| Compound | Space group | System | Theory | Remark | Principal ²⁷Al hyperfine value (smallest in size) [MHz] | Principal ²⁷Al hyperfine value (middle in size) [MHz] | Principal ²⁷Al hyperfine value (largest in size) [MHz] |
|---|---|---|---|---|---|---|---|
| wurtzite aluminum nitride | - | Zr_Al-Hf_Al associate, charge 0, spin 1, about Cs symmetry, nucleus: Al with 4 N at 1.87 to 1.92 Å, 4.67 Å from the atom with the most spin | HSE06 | the ground state is unsure; the isotropic part lacks core polarization | 8.34 | 8.36 | 9.77 |
| α-Al2O3 | R-3c | Mg on Al's site next to Mg on Al's site, charge +1, spin 3/2, about C1 symmetry, nucleus: Al with 6 O at 1.83 to 2.01 Å, 1.83 Å from the atom with the most spin, mean of 2 alike | HSE06 | the ground state is unsure; the isotropic part lacks core polarization | -7.51 | -8.53 | -8.75 |